Simulation summary

## 2H-WSe2 (space group No. 194), H in an interstitial position complexed with an O atom occupying a Se lattice site, 2H polytype, at the measured lattice, charge +1, atom: W with 1 O at 2.19 Å and 5 Se at 2.51 to 2.53 Å, 2.2 Å from the defect
r2SCAN ΔSCF results
remark: such values missed their lab check, which had only other elements
core-level W 4f binding-energy shift (relative to the perfect crystal): 0.68 eV
initial-state part of the W 4f shift (relative to the perfect crystal): 0.71 eV
final-state (screening) part of the W 4f shift (relative to the perfect crystal): -0.03 eV